DFT results

* beta-Mg2SiO4, under an applied pressure of 5 GPa: revTPSS computed E_g^dir 5.039 eV [expt.: Mg2SiO4 (forsterite, Pnma) at ambient pressure: optical gap = 7.5 eV (single crystal, onset of absorption, possibly excitonic, band gap may be higher, optical transmission)]
* triclinic C22H12N2O2S in P-1, no. 2, under an applied pressure of 4 GPa: TM computed E_g^dir 0.630 eV
* monoclinic ScAg2BiS4 in P2/m, no. 10: DFT-LDA computed E_g^dir 1.256 eV
* tetragonal Ti2RuNiBi2 in I-42d, no. 122: hybrid DFT (HSE06) computed E_g^dir 0.867 eV
* SnMoS4, 2D sheet, isotropic in-plane strain of +3.2%: DFT (r2SCAN) computed E_g^dir 0.444 eV
* CsNaZnS2 in C2/c, +3% uniaxial strain along [100], other dimensions held: hybrid DFT (HSE06) computed E_g^dir 3.450 eV, orientationally averaged effective hole mass (harmonic average) 0.912 m₀, strain energy per atom 2.368 meV/atom, uniaxial tensile stress (negative in compression) 1.056 GPa
* K3Nb2S11 in C2/c: DSH computed E_g^dir 3.067 eV
* orthorhombic C3H3BrO2 in Cmc21, no. 36, under an applied pressure of 3 GPa: HSE06+D3 computed E_g^dir 4.022 eV, median optical excitation energy 10.43 eV